Simulation summary

Crystal & Symmetry & Case & Functional & Remark & Calculated E_g [eV] & experiment \\
\hline
C3H5AuIN & #11 & - & HSE06+D3 & - & 4.31 & - \\
Ge2SiTi6 & #189 & - & DFT-HSE06 & - & 0.00 & - \\
Sc4RhCo2Mg & R-3m & on the lattice of Sc4RhCo2Zn & DFT-PBEsol & - & 0.00 & - \\
Hg7S3Te4 & #160 & - & BEEF-vdW & - & 0.00 & - \\
C6H11NS5 & #1 & - & DFT (LDA) & - & 1.90 & - \\
Pb3SSeSnTe2 & #6 & ordered, space group Pm, 40% unlike pairs & DFT-HSE06 & - & 0.86 & - \\
gamma-trisilicon tetranitride & - & -0.8% uniaxial deformation along [110] & r²SCAN0 & - & 5.87 & unstrained Si3N4 (γ, spinel, Fd-3m): band gap = 5.05 eV \\
In2Mg3P4 & #15 & at 6 gigapascals & evGW0@r²SCAN & - & 1.65 & - \\
MnTiVTe4 & Cm & - & DFT-PBEsol & not the ground state & 0.00 & - \\
Al2Ba2O5 & #123 & - & DSH & - & 3.96 & - \\
CsCrTe2 & R3m & at 1 GPa & DFT-HSE06 & - & 1.05 & - \\
Ge6Se3SnTe4 & #160 & - & DFT-HSE06 & - & 0.40 & - \\